When O vacancy in Li5TaO5 in C2/m (site 4i at 0.16 0 0.82) is calculated with r²SCAN with HSE06 band edges, the ZPL energy for hole capture by the +1 charge state is 3.75 eV, the Franck–Condon shift for hole capture at charge +1 is 1.28 eV, the ⟨ħω⟩ (h⁺ capture, initial q = +1) is 66 meV, the HR factor S, lower limit (h⁺ capture, charge state +1) is 19.6, the classical nonradiative hole-trapping barrier (defect charge +1 before capture) is 1.18 eV and the luminescence peak if a centre of charge +1 captures a hole radiatively is 2.47 eV.